Crystal & Space group & Method & Remark & Result \\
\hline
CdCl2-type nickel iodide & - & rev-vdW-DF2 & not checked against measurements; open d shells are described poorly without a U & free energy of formation at 200 °C from solid nickel and I2 gas at 1 bar, with harmonic phonons -0.123 eV atom⁻¹; free energy of formation at 300 °C from solid nickel and I2 gas at 1 bar, with harmonic phonons -0.072 eV atom⁻¹; free energy of formation at 400 °C from solid nickel and I2 gas at 1 bar, with harmonic phonons -0.022 eV atom⁻¹ \\
tetragonal Ni12P5 & - & optB88-vdW//rev-vdW-DF2 & not checked against measurements; has imaginary modes & formation free energy at 200 °C with harmonic phonons, referenced to solid Ni and black phosphorus -0.442 eV atom⁻¹; formation free energy at 300 °C with harmonic phonons, referenced to solid Ni and black phosphorus -0.445 eV atom⁻¹; formation free energy at 400 °C with harmonic phonons, referenced to solid Ni and black phosphorus -0.448 eV atom⁻¹ \\
orthorhombic Hf3P2 & No. 62 & optB88-vdW//rev-vdW-DF2 & not checked against measurements & formation free energy at 200 °C with harmonic phonons, referenced to solid Hf and black phosphorus -1.125 eV atom⁻¹; formation free energy at 300 °C with harmonic phonons, referenced to solid Hf and black phosphorus -1.120 eV atom⁻¹; formation free energy at 400 °C with harmonic phonons, referenced to solid Hf and black phosphorus -1.115 eV atom⁻¹ \\
W17O47 & P2/m & RPBE//rev-vdW-DF2 & not checked against measurements; its phonons are doubtful; open d shells are described poorly without a U & free energy of formation at 200 °C from solid tungsten and O2 gas at 1 bar, with harmonic phonons -1.657 eV atom⁻¹; free energy of formation at 300 °C from solid tungsten and O2 gas at 1 bar, with harmonic phonons -1.591 eV atom⁻¹; free energy of formation at 400 °C from solid tungsten and O2 gas at 1 bar, with harmonic phonons -1.525 eV atom⁻¹ \\
tetragonal ZnI2 (zinc iodide) & No. 142 & optB88-vdW//rev-vdW-DF2 & not checked against measurements & free energy of formation at 200 °C from solid zinc and I2 gas at 1 bar, with harmonic phonons -0.649 eV atom⁻¹; free energy of formation at 300 °C from solid zinc and I2 gas at 1 bar, with harmonic phonons -0.598 eV atom⁻¹; free energy of formation at 400 °C from solid zinc and I2 gas at 1 bar, with harmonic phonons -0.548 eV atom⁻¹ \\
Ir3Si & I4/mcm & rev-vdW-DF2 & not checked against measurements & harmonic ΔG of formation at 200 °C -0.352 eV atom⁻¹; harmonic ΔG of formation at 300 °C -0.353 eV atom⁻¹; harmonic ΔG of formation at 400 °C -0.353 eV atom⁻¹ \\
rutile zinc fluoride & - & r2SCAN+rVV10//rev-vdW-DF2 & not checked against measurements & free energy of formation at 200 °C from solid zinc and F2 gas at 1 bar, with harmonic phonons -2.345 eV atom⁻¹; free energy of formation at 300 °C from solid zinc and F2 gas at 1 bar, with harmonic phonons -2.290 eV atom⁻¹; free energy of formation at 400 °C from solid zinc and F2 gas at 1 bar, with harmonic phonons -2.235 eV atom⁻¹ \\
C49 hafnium disilicide & No. 63 & rev-vdW-DF2 & not checked against measurements & harmonic ΔG of formation at 200 °C -0.546 eV atom⁻¹; harmonic ΔG of formation at 300 °C -0.544 eV atom⁻¹; harmonic ΔG of formation at 400 °C -0.542 eV atom⁻¹ \\
hexagonal TiP (titanium phosphide) & No. 194 & RPBE//rev-vdW-DF2 & not checked against measurements & formation free energy at 200 °C with harmonic phonons, referenced to solid Ti and black phosphorus -1.155 eV atom⁻¹; formation free energy at 300 °C with harmonic phonons, referenced to solid Ti and black phosphorus -1.148 eV atom⁻¹; formation free energy at 400 °C with harmonic phonons, referenced to solid Ti and black phosphorus -1.142 eV atom⁻¹ \\
monoclinic Mo8P5 & No. 6 & rev-vdW-DF2 & not checked against measurements & formation free energy at 200 °C with harmonic phonons, referenced to solid Mo and black phosphorus -0.491 eV atom⁻¹; formation free energy at 300 °C with harmonic phonons, referenced to solid Mo and black phosphorus -0.489 eV atom⁻¹; formation free energy at 400 °C with harmonic phonons, referenced to solid Mo and black phosphorus -0.487 eV atom⁻¹ \\
hexagonal ZrBr3 (zirconium tribromide) & No. 193 & r2SCAN+rVV10//rev-vdW-DF2 & not checked against measurements; has imaginary modes; open d shells are described poorly without a U & free energy of formation at 200 °C from solid zirconium and Br2 gas at 1 bar, with harmonic phonons -1.519 eV atom⁻¹; free energy of formation at 300 °C from solid zirconium and Br2 gas at 1 bar, with harmonic phonons -1.462 eV atom⁻¹; free energy of formation at 400 °C from solid zirconium and Br2 gas at 1 bar, with harmonic phonons -1.405 eV atom⁻¹ \\
monoclinic NbF5 (niobium pentafluoride) & No. 12 & RPBE//rev-vdW-DF2 & not checked against measurements; has imaginary modes & free energy of formation at 200 °C from solid niobium and F2 gas at 1 bar, with harmonic phonons -2.695 eV atom⁻¹; free energy of formation at 300 °C from solid niobium and F2 gas at 1 bar, with harmonic phonons -2.632 eV atom⁻¹; free energy of formation at 400 °C from solid niobium and F2 gas at 1 bar, with harmonic phonons -2.570 eV atom⁻¹ \\
RhZn13 & C2/m & rev-vdW-DF2 & not checked against measurements & harmonic ΔG of formation at 200 °C -0.117 eV atom⁻¹; harmonic ΔG of formation at 300 °C -0.116 eV atom⁻¹; harmonic ΔG of formation at 400 °C -0.115 eV atom⁻¹ \\
hexagonal tungsten carbide & No. 187 & RPBE//rev-vdW-DF2 & not checked against measurements & harmonic ΔG of formation at 200 °C -0.129 eV atom⁻¹; harmonic ΔG of formation at 300 °C -0.127 eV atom⁻¹; harmonic ΔG of formation at 400 °C -0.125 eV atom⁻¹ \\
gamma-VH2 & Fm-3m & rev-vdW-DF2 & not checked against measurements & free energy of formation at 200 °C from solid vanadium and H2 gas at 1 bar, with harmonic phonons 0.047 eV atom⁻¹; free energy of formation at 300 °C from solid vanadium and H2 gas at 1 bar, with harmonic phonons 0.097 eV atom⁻¹; free energy of formation at 400 °C from solid vanadium and H2 gas at 1 bar, with harmonic phonons 0.148 eV atom⁻¹ \\
orthorhombic V2P (divanadium phosphide) & No. 62 & r2SCAN+rVV10//rev-vdW-DF2 & not checked against measurements & formation free energy at 200 °C with harmonic phonons, referenced to solid V and black phosphorus -0.855 eV atom⁻¹; formation free energy at 300 °C with harmonic phonons, referenced to solid V and black phosphorus -0.848 eV atom⁻¹; formation free energy at 400 °C with harmonic phonons, referenced to solid V and black phosphorus -0.841 eV atom⁻¹ \\